* Zn3AlAs3 [C222_1, no. 20]: r²SCAN+rVV10 total magnetic moment per atom 0.00 μB per atom
* Co2Pd6B [Fm-3m]: r2SCAN bulk modulus B 174 GPa
* Mn2V3O8 [P6_3, no. 173]: r²SCAN+U theoretical density 4.49 g cm⁻³, energy above the convex hull of competing phases 38 meV per atom
* Mg3TaO5 [P1, no. 1]: r2SCAN E_form -2.94 eV/atom